Calculated properties

compound	space group	system	functional	result
SnGe2SiO8	No. 44	B_Ge defect (site 2 of 2), 25% B	PBEsol	lattice constant a 6.223 angstrom; lattice constant b 6.321 angstrom; unit-cell edge length c 5.944 angstrom; avg. dopant–NN distance (6 neighbors) 1.918 angstrom; change in cell volume per atom 0.280 %
W3TaC4	No. 25	Se_C defect (next to 2 Ta and 4 W), 1 in 16	PBEsol	lattice constant a 2.952 angstrom; lattice constant b 5.767 angstrom; unit-cell edge length c 5.123 angstrom; avg. dopant–NN distance (6 neighbors) 2.375 angstrom; change in cell volume per atom 3.323 %
InAuTe2	No. 160	Si_In defect, 14.3% Si	PBEsol	lattice constant a 4.541 angstrom; unit-cell edge length c 21.66 angstrom; avg. dopant–NN distance (4 neighbors) 2.762 angstrom; change in cell volume per atom -1.119 %
Co8GeSi7	R3	Ru substituting for Co (site 3 of 4), 6.25% Ru	PBE	lattice constant a 6.322 angstrom; unit-cell edge length c 15.57 angstrom; avg. dopant–NN distance (13 neighbors) 2.605 angstrom; change in cell volume per atom 1.531 %
Mg2ZnO3	P-3m1	F substituting for O (next to 3 Mg and 3 Zn), 1 in 12	PBE	lattice constant a 3.054 angstrom; unit-cell edge length c 7.537 angstrom; avg. dopant–NN distance (6 neighbors) 2.273 angstrom; change in cell volume per atom 3.543 %
SnOS	No. 198	-	PBEsol	lattice constant a 5.728 angstrom
HfOs	R-3m	under +2% of biaxial strain in the (111) plane	PBE	lattice constant a 4.695 angstrom; unit-cell edge length c 5.550 angstrom
WTi	No. 65	-	PBEsol	lattice constant a 3.139 angstrom; lattice constant b 4.509 angstrom; unit-cell edge length c 4.418 angstrom